Simulation summary

| formula | space group | functional | D_calc [g/cm³] | E_hull (compound itself excluded from the hull) [meV atom⁻¹] | cohesive energy [eV atom⁻¹] |
|---|---|---|---|---|---|
| Na₂Zn(PO₄)(OH) | P2₁/c, No. 14 | r2SCAN+rVV10 | 3.21 | -5 | 4.52 |